Simulation summary

We ran DFT-r2SCAN on Ti3TaIr2O (Fd-3m) and found that its net magnetic moment μ is 0.00 μB/atom.
When Fe2PdAu (Pmma) is calculated with DFT-r2SCAN, the net magnetic moment μ is 1.59 μB/atom.
When Ca₂InNb₃O₁₀ (P2₁) is calculated with DFT-r2SCAN, the net magnetic moment μ is 0.00 μB/atom.
When Ge₃O₁₆Zr₅ (C2) is calculated with DFT-r2SCAN, the net magnetic moment μ is 0.00 μB/atom.
When CsScZr2SbTe (P4mm) is calculated with DFT-r2SCAN, the net magnetic moment μ is 0.00 μB/atom.
We ran r²SCAN+rVV10 on InTe₂ (P3̄m1) and found that its net magnetic moment μ is 0.00 μB/atom.
When Ca₅Ge₂Po₂ (I4₁/acd) is calculated with DFT-r2SCAN, the net magnetic moment μ is 0.00 μB/atom.
We ran r²SCAN+rVV10 on InPS₄ (I4̄) and found that its net magnetic moment μ is 0.00 μB/atom.
When AlBe₃N₃ (P6₃/mmc) is calculated with DFT-r2SCAN, the net magnetic moment μ is 0.00 μB/atom.
We ran DFT-r2SCAN on BaInPbPdRh (P4/nmm) and found that its net magnetic moment μ is 0.00 μB/atom.
We ran DFT-r2SCAN on GdLiMg₅O₁₂Sr₅ (P2₁/m) (remark: the magnetic order is undecided) and found that its net magnetic moment μ is 0.29 μB/atom.
We ran r²SCAN+rVV10 on AlV2Se4 (P21/m) (remark: the magnetic order is undecided) and found that its net magnetic moment μ is 0.30 μB/atom.
When TiIr (P4/mmm) is calculated with DFT-r2SCAN, the net magnetic moment μ is 0.00 μB/atom.
When O₁₈Ta₂Ti₄Zn₅ (R3̄) is calculated with r²SCANh, the net magnetic moment μ is 0.00 μB/atom.
When ScP (F-43m) is calculated with DFT-r2SCAN, the net magnetic moment μ is 0.00 μB/atom.
We ran DFT-r2SCAN on Cu₃Ge (tricopper germanide) (Cmcm) and found that its net magnetic moment μ is 0.00 μB/atom.
We ran HSE06+D3 on InPS₂Se₂ (C2) and found that its net magnetic moment μ is 0.00 μB/atom.
When MgSeO₄·2H₂O (I4̄3d) is calculated with DFT-r2SCAN, the net magnetic moment μ is 0.00 μB/atom.
We ran r²SCAN+rVV10 on Ta₇W (Pm3̄) and found that its net magnetic moment μ is 0.00 μB/atom.
When Al₂MgN₄Pb₃SnZr₈ (P3m1) is calculated with DFT-r2SCAN, the net magnetic moment μ is 0.00 μB/atom.
When CsTiTaW7Si18N36 (P-6m2) is calculated with DFT-r2SCAN, the net magnetic moment μ is 0.00 μB/atom.
When Ni₁₃Pt₃Sc₆Si₇ (R3m) is calculated with DFT-r2SCAN (remark: the magnetic order is undecided), the net magnetic moment μ is 0.03 μB/atom.
We ran DFT-r2SCAN on Fe₃Mn₂Si₃ (Cmcm) and found that its net magnetic moment μ is 1.47 μB/atom.
When D022 vanadium trialuminide is calculated with r²SCAN+rVV10, the net magnetic moment μ is 0.00 μB/atom.
When As₇In₂₃SeTcTe₂₄ (Cm) is calculated with r²SCAN+rVV10, the net magnetic moment μ is 0.00 μB/atom.
We ran DFT-r2SCAN on AsGa₃Ta₂ (Amm2) and found that its net magnetic moment μ is 0.00 μB/atom.
When AlAu₃Cu₃Ga₂ (P6̄2m) is calculated with DFT-r2SCAN, the net magnetic moment μ is 0.00 μB/atom.
When VS₂ (vanadium(IV) sulfide) (P3) is calculated with r²SCAN+rVV10 (remark: the magnetic order is undecided), the net magnetic moment μ is 0.02 μB/atom.
When ordered SrSe₀.₇₅S₀.₂₅ (Pm3̄m) is calculated with r²SCAN+rVV10, the net magnetic moment μ is 0.00 μB/atom.
When Pd₂Ta (Cmcm) is calculated with DFT-r2SCAN (remark: the magnetic order is undecided), the net magnetic moment μ is 0.13 μB/atom.
We ran r²SCAN+rVV10 on LiGaSe₂ (lithium gallium diselenide) (P2₁2₁2₁) and found that its net magnetic moment μ is 0.00 μB/atom.
We ran DFT-r2SCAN on Hf₄N₈Sc₂Ta (I4/mmm) and found that its net magnetic moment μ is 0.00 μB/atom.